First-principles data

Formula & System & Functional & Remark & Result \\
\hline
(dimethylamino)silane on clean Rh(111) & coverage 1.01 per nm², reacted: split into SiC2H6N (on Rh) and 3 × H (on Rh), 3 Si-H bonds opened & r2SCAN+rVV10 & - & closest bonding distance of adsorbate Si to surface Rh 2.27 Å; closest bonding distance of adsorbate H to surface Rh 1.77 Å \\
SiH$_2$F adsorbed on Si-terminated MnP-type RhSi(011) (axes b < a < c) & - & rev-vdW-DF2 & some starts fell apart, so it may be short-lived & shortest interfacial Si–Rh bond, adsorbate Si to surface Rh 2.35 Å; shortest interfacial H–Rh bond, adsorbate H to surface Rh 1.77 Å; d(F–Si) in the adsorbate 1.62 Å; maximum Si-H bond length within the adsorbate 1.67 Å \\